First-principles data

Task: estimate the r2SCAN+rVV10 result for the reaction [C4H11O2Si]* + Mo(CO)6 → [C4H11O2Si]Mo(CO)5* + CO at a full inhibitor layer of butyltrihydroxysilane (bound by Si(nBu)(OH)3 + H* → SiC4H11O2* + H2O; 2.8 per nm²), less one molecule per cell, on amorphous SiO2 with 4.1 OH per nm² (1.45 nm² cell) (remark: one patch of a glass that a learned potential made; the slab has a lower form).
Answer: reacting Mo-O distance at the transition state 2.83 Å and reacting Mo-C distance at the transition state 2.83 Å

Task: estimate the r2SCAN+rVV10 result for the reaction MoCl5 → MoCl4* + Cl* at a full inhibitor layer of methanesulfonic acid (bound by MeSO3H + OH* → CH3SO3* + H2O; 3.6 per nm²) on a-Al2O3 slab with 7.2 surface OH per nm² (1.11 nm² surface unit cell) (remark: one patch of a glass that a learned potential made; the slab has a lower form).
Answer: reacting Mo-O distance at the transition state 2.09 Å, reacting Cl-Al distance at the transition state 2.57 Å, reacting Mo-Cl distance at the transition state 2.88 Å and reacting O-Al distance at the transition state 1.88 Å